DFT results

compound, space group, system, theory, remark, result
AlInP2, Cm, -, DFT (PBE), -, energy of mixing from InP and AlP in the P63mc structure 3.805 meV/atom
rhombohedral ordered NaTa0.5Nb0.5O3, "R3, rhombohedral", "Cd_Na (site 2 of 2), sublattice concentration 1/6", DFT (PBE), -, lattice constant a 5.548 Å; lattice constant c 13.77 Å; mean distance from the doped site to its 6 nearest neighbours 2.513 Å; change in volume per atom -0.249 %
BiTaSe4, P-6m2, under -1.5% of biaxial strain in the (0001) plane, PBE+D3(BJ), -, density of states within about 0.4 eV of the Fermi level 0.665 states/eV per atom
monoclinic Fe-Co-Ni-Pt compound Fe6Co4NiPt, "C2/m, monoclinic", -, DFT (PBE), -, density of states within about 0.4 eV of the Fermi level 0.948 states/eV per atom; spin polarisation near the Fermi level -66.29 %; largest spin moment on one atom 2.855 μB
LuYIr6B2C2, P-6m2, -, DFT (PBE), -, volume 13.3 Å³ per atom
fergusonite NbYO4 (110) surface, "C2/c, monoclinic", slab thickness = 14.4 Å, optB88-vdW, doubtful: it includes the strain energy of another functional's geometry, surface energy 1.38 J/m²
orthorhombic W-Cu-Al compound WCuAl4 (110) surface, "Cmme, orthorhombic", slab thickness = 4.5 Å, DFT (PBEsol), -, density of states within about 0.2 eV of the Fermi level 0.594 states/eV per atom
hexagonal MgMn6Ga3As3 (magnesium manganese gallium arsenide), "P-6m2, hexagonal", -, DFT-LDA, -, density of states within about 0.4 eV of the Fermi level 0.714 states/eV per atom; spin polarisation near the Fermi level 6.89 %; largest spin moment on one atom 1.951 μB
monoclinic ordered In0.25Ga0.75P (010) surface, "Cm, monoclinic", slab thickness = 5.9 Å, PBE0@PBE, -, calculated band gap 1.73 eV
monoclinic GaIn2AsP2, "Cc, monoclinic", "Sn_In (next to 1 As and 3 P), doped with 8.33% tin", DFT (r2SCAN), -, lattice constant a 7.160 Å; lattice constant b 12.41 Å; lattice constant c 7.096 Å; mean distance from the doped site to its 4 nearest neighbours 2.618 Å; change in volume per atom 0.861 %
ZnHgSTe, R3m, "(11-20) surface, 6.5 Å film", PBE+D3, -, ionization potential 5.34 eV
tetragonal ordered Mg0.5Zn0.5GeSb2, "I-4, tetragonal", "neutral V_Ge (site 2 of 2), 32-atom host supercell", DFT (PBEsol), doubtful, net spin moment of the cell 0.241 μB; largest spin moment on one atom 0.006 μB